DFT results

With PET-OMat-S (machine-learned potential), we obtain for ZrNb2IrSi4 (Pm) (remark: without LO-TO splitting) a highest zone-center phonon of 449 cm⁻¹.